| compound | case | method | remark | result |
|---|---|---|---|---|
| HCl adsorbed on fluorinated wurtzite ZnO(0001), with 5.6 bridging F per nm² | coverage 0.92 per nm², reacted: split into Cl (on Zn) and H (on O), 1 Cl-H bond opened | r2SCAN+rVV10 | the slab has an unscreened polarization field | adsorbate Bader charge (all original atoms) -0.04 e; vacuum level shift upon adsorption 0.18 eV |
| ClF3 adsorbed on bare AlN(10-10) | coverage 1.08 per nm², reacted: split into Cl (on N) and 3 × F (on Al), 3 Cl-F bonds opened | r2SCAN+rVV10 | - | adsorbate Bader charge (all original atoms) -2.75 e; vacuum level shift upon adsorption 1.68 eV; absolute Hirshfeld spin moment of the adsorbate 0.02 μ_B |
| SiH$_{4}$ adsorbate on the clean (111) surface of rhodium | coverage 1.01 per nm², reacted: split into SiH (on Rh) and 3 × H (on Rh), 3 Si-H bonds opened | r2SCAN+rVV10 | - | adsorbate Bader charge (all original atoms) 0.58 e; change in surface work function due to the adsorbate -0.19 eV |
| Br$_{2}$ adsorbed at the bare (100) face of cubic TaN, distorted | coverage 0.65 per nm², reacted: split into 2 × Br (on Ta), 1 Br-Br bond opened | r2SCAN+rVV10 | the thin slab distorts; the surface is metastable, as it has a lower form | adsorbate Bader charge (all original atoms) -1.24 e; change in surface work function due to the adsorbate 0.85 eV |